With r2SCAN+rVV10, we obtain for an electron trapped by its own lattice distortion in ordered SiSe₀.₅S₁.₅ (space group Cm, No. 8) (remark: no self-trapped carrier was found) a trapping energy of 0.00 eV.